Calculated properties

monoclinic HfO2 (space group P21/c), Sc on Hf's site | HSE06 (remark: a charge may not be stable; not checked against measurements) | max. stable charge state q 2 e
alpha-As<sub>2</sub>Se<sub>3</sub>, Sb incorporated on the Se sublattice (Sb<sub>Se</sub>), site 4e (2 × As, mean bond length 2.45 Å) | r2SCAN+rVV10 with HSE06 band edges (remark: a charge may not be stable; a further charge may be stable; this method missed its lab check) | max. stable charge state q 3 e
LiNbO3-type LiTaO<sub>3</sub>, P incorporated on the O sublattice (P<sub>O</sub>) | r2SCAN with HSE06 band edges (remark: a further charge may be stable; this method missed its lab check) | max. stable charge state q 7 e | lowest value of q among the stable charge states -1 e
cubic BN, Co incorporated on the B sublattice (Co<sub>B</sub>) | r2SCAN with HSE06 band edges (remark: this method missed its lab check) | max. stable charge state q 2 e | lowest value of q among the stable charge states -1 e